{"compound": "Ba3GaO5", "space_group": "I4/mcm", "system": "neutral Ba vacancy (8-fold site), 36-atom cell", "method": "OFR2", "density of states within about 0.4 eV of the Fermi energy [states/eV per atom]": 1.173}
{"compound": "Ir3Ru", "space_group": "P6_3/mmc", "system": "palladium replacing iridium (Pd_Ir), 1 in 18", "method": "TM", "density of states within about 0.4 eV of the Fermi energy [states/eV per atom]": 1.118}
{"compound": "CaCuMg5Zn", "space_group": "Imm2", "method": "HSE06 hybrid DFT", "density of states within about 0.4 eV of the Fermi energy [states/eV per atom]": 0.406}
{"compound": "Sr4Hf3TiO11", "space_group": "Pm", "method": "r2SCAN+D3(BJ)-ATM", "density of states within about 0.4 eV of the Fermi energy [states/eV per atom]": 0.153}
{"compound": "Al3Pt12W", "space_group": "P4/mmm", "system": "mercury replacing aluminum (Hg_Al) (site 1 of 2), 1 in 6", "method": "r2SCAN meta-GGA", "density of states within about 0.4 eV of the Fermi energy [states/eV per atom]": 0.538}
{"compound": "CaPd6Y", "space_group": "P-6m2", "method": "TM", "density of states within about 0.4 eV of the Fermi energy [states/eV per atom]": 0.749}
{"compound": "GeIr3", "space_group": "I4/mcm", "method": "DFT (PBEsol)", "density of states within about 0.4 eV of the Fermi energy [states/eV per atom]": 0.626}
{"compound": "Nb6Zn7", "space_group": "R-3m", "method": "r2SCAN+D3(BJ)+SOC", "density of states within about 0.4 eV of the Fermi energy [states/eV per atom]": 0.613}
{"compound": "Sr2NiSi3", "space_group": "Pmm2", "system": "Co substituting for Ni, 1 in 4", "method": "rev-vdW-DF2", "density of states within about 0.4 eV of the Fermi energy [states/eV per atom]": 0.459}
{"compound": "AuSb2Sn3", "space_group": "I4/mmm", "system": "germanium replacing tin (Ge_Sn) (next to 4 Au and 2 Sb), 1 in 15", "method": "optB88-vdW", "density of states within about 0.4 eV of the Fermi energy [states/eV per atom]": 0.466}
{"compound": "S7SeVW3", "space_group": "P3m1", "system": "neutral tungsten monovacancy (v_W) (site 3 of 3), 36-atom cell", "method": "HSE06+D3(BJ)", "density of states within about 0.4 eV of the Fermi energy [states/eV per atom]": 0.158, "spin polarisation near the Fermi level [%]": 3.79, "total magnetic moment per cell [Bohr magnetons]": 3.926, "maximum local spin moment [Bohr magnetons]": 1.104}
{"compound": "Hf2TiInC", "space_group": "P4/mmm", "system": "neutral C vacancy, 30-atom cell", "method": "r2SCAN+D3(BJ)-ATM+SOC", "density of states within about 0.4 eV of the Fermi energy [states/eV per atom]": 0.702}
{"compound": "Al4Ge2LaNi", "space_group": "R-3m", "system": "neutral germanium monovacancy (V_Ge), 32-atom cell", "method": "AM05", "density of states within about 0.4 eV of the Fermi energy [states/eV per atom]": 0.300}
{"compound": "Nb2Rh2In", "space_group": "I4/mmm", "method": "vdW-DF-cx", "remark": "doubtful: the average over energy may be far from the value at the Fermi level itself, and can even change the other way", "density of states within about 0.4 eV of the Fermi energy [states/eV per atom]": 0.821}
{"compound": "Br4CsI2KTa", "space_group": "I-4m2", "method": "r2SCAN meta-GGA", "density of states within about 0.4 eV of the Fermi energy [states/eV per atom]": 0.737}
{"compound": "AuC3Ta4", "space_group": "P6_3/mmc", "system": "indium replacing gold (In_Au), 25% In", "method": "DFT-LDA", "density of states within about 0.4 eV of the Fermi energy [states/eV per atom]": 0.359}
{"compound": "BPd2", "space_group": "Pnnm", "system": "titanium replacing palladium (Ti_Pd), 1 in 16", "method": "DFT (PBEsol)", "density of states within about 0.4 eV of the Fermi energy [states/eV per atom]": 0.340}
{"compound": "C4Ta7W", "space_group": "Pm", "system": "vanadium replacing tantalum (site 5 of 7), 1 in 14", "method": "HSE12s", "density of states within about 0.4 eV of the Fermi energy [states/eV per atom]": 0.280}
{"compound": "Br4Cs2F2Ta", "space_group": "C2/m", "system": "neutral tantalum interstitial (Ta_i), 36-atom cell", "method": "DFT (PBEsol)", "density of states within about 0.4 eV of the Fermi energy [states/eV per atom]": 0.305}
{"compound": "Te6Zr5", "space_group": "P-3m1", "system": "lead replacing zirconium (Pb_Zr) (site 4 of 4), 1 in 15", "method": "HSE12", "density of states within about 0.4 eV of the Fermi energy [states/eV per atom]": 0.367}
{"compound": "Pd3S", "space_group": "Cmcm", "method": "HISS", "remark": "doubtful: the average over energy may be far from the value at the Fermi level itself, and can even change the other way", "density of states within about 0.4 eV of the Fermi energy [states/eV per atom]": 0.258}
{"compound": "Ga2Rh2Sr", "space_group": "Cmme", "method": "r2SCAN+D3(BJ)-ATM", "density of states within about 0.4 eV of the Fermi energy [states/eV per atom]": 0.384}
{"compound": "Co8Ta3W", "space_group": "P3m1", "system": "hafnium replacing tantalum (Hf_Ta) (next to 12 Co, 1 Ta and 3 W), 1 in 9", "method": "r2SCAN+SOC", "density of states within about 0.4 eV of the Fermi energy [states/eV per atom]": 1.358}
{"compound": "InLa5Te4", "space_group": "I4/m", "system": "neutral indium interstitial (In_i), 30-atom cell", "method": "optB88-vdW", "density of states within about 0.4 eV of the Fermi energy [states/eV per atom]": 0.517}
{"compound": "GeIn4S3", "space_group": "I4/mmm", "system": "neutral indium monovacancy (V_In) (next to 1 Ge and 5 S), 32-atom cell", "method": "HISS", "density of states within about 0.4 eV of the Fermi energy [states/eV per atom]": 0.170}
{"compound": "C4GeSi4Sn", "space_group": "Cm", "system": "neutral carbon monovacancy (V_C) (4-fold site), 30-atom cell", "method": "r2SCAN meta-GGA", "density of states within about 0.4 eV of the Fermi energy [states/eV per atom]": 0.136}
{"compound": "Pd4Ag3", "space_group": "Immm", "method": "DFT (PBEsol)", "density of states within about 0.4 eV of the Fermi energy [states/eV per atom]": 0.920, "Hill shear modulus [GPa]": 54.51, "Young's modulus (Voigt–Reuss–Hill average) [GPa]": 147.2, "νH": 0.350, "longitudinal acoustic velocity (polycrystalline average) [km/s]": 4.523, "transverse elastic wave velocity in the polycrystal [km/s]": 2.171}
{"compound": "NiAs-type molybdenum mononitride", "method": "vdW-DF-cx", "density of states within about 0.4 eV of the Fermi energy [states/eV per atom]": 0.488}
{"compound": "Al5RuTi", "space_group": "P4/mmm", "method": "mBEEF", "density of states within about 0.4 eV of the Fermi energy [states/eV per atom]": 0.403}
{"compound": "Fe4CoPd2Ni", "space_group": "P4/mmm", "system": "neutral N interstitial, 32-atom cell", "method": "r2SCAN+rVV10", "density of states within about 0.4 eV of the Fermi energy [states/eV per atom]": 0.643, "spin polarisation near the Fermi level [%]": -61.31, "total magnetic moment per cell [Bohr magnetons]": 61.11, "maximum local spin moment [Bohr magnetons]": 3.183}
{"compound": "O12Sr4TaTi3", "space_group": "Im-3m", "system": "neutral oxygen monovacancy (V_O) (next to 1 Ta and 1 Ti), 40-atom cell", "method": "BEEF-vdW", "density of states within about 0.4 eV of the Fermi energy [states/eV per atom]": 0.235}
{"compound": "HfO9Sr3V2", "space_group": "P-3m1", "system": "chromium replacing vanadium (Cr_V), 1 in 4", "method": "HSE06 hybrid DFT", "density of states within about 0.4 eV of the Fermi energy [states/eV per atom]": 0.001, "total magnetic moment per cell [Bohr magnetons]": 5, "maximum local spin moment [Bohr magnetons]": 2.481}